Calculated properties

amorphous In-Ga-Zn-O (In:Ga:Zn = 3:1:2), Ga atom (bonded to 5 O; 3.46 Å from the defect) at interstitial H (charge -1; as a hydroxyl; nearest metals Zn at 2.6 Å, In at 2.8 Å, Ga at 2.8 Å, In at 2.8 Å and Zn at 2.9 Å) | r²SCAN (remark: such values missed their lab check; a learned potential made the glass; it may ionize in a larger cell; metals trap two of the electrons, and in HSE06 such forms are almost never as stable as charge +1) | ⁷¹Ga quadrupolar coupling constant C_Q: -6.9 MHz | η (EFG): 0.72
amorphous In-Ga oxide (In:Ga = 1:1), Ga atom (bonded to 5 O; 3.83 Å from the defect) at interstitial H (charge +1; as a hydroxyl; nearest metals Ga at 2.4 Å, Ga at 2.5 Å, Ga at 2.5 Å, Ga at 2.6 Å and In at 3.2 Å) | LAK on r2SCAN geometries (remark: such values missed their lab check; a learned potential made the glass) | ⁷¹Ga quadrupolar coupling constant C_Q: 16.8 MHz